Calculated properties

Interstitial H in Ag (Fm-3m) (most stable site, H next to 6 Ag) was studied in r2SCAN, where its shortest hydrogen-silver distance equals 2.10 angstrom and its distance between the H atom and the closest Ag site of the perfect lattice equals 2.05 angstrom.